{"compound": "unsupported 12-cation-layer Hf0.5Zr0.5O2 (011) slab cleaved from the antipolar Pbca phase", "system": "indexed with a = 10.0 Å, b = 5.2 Å, c = 5.1 Å, alternating Hf/Zr layers, no adsorbates", "method": "one-shot HSE06 on r²SCAN+rVV10 orbitals and geometries", "remark": "not checked against measurements", "surface energy per unit area (mean of both faces) [J m-2]": 1.69, "total energy relative to the bulk m-phase (P21/c) [meV per cation]": 376.1, "polymorph energy of the bulk from which the slab was cut, measured from the monoclinic (P21/c) bulk [meV per cation]": 54.8}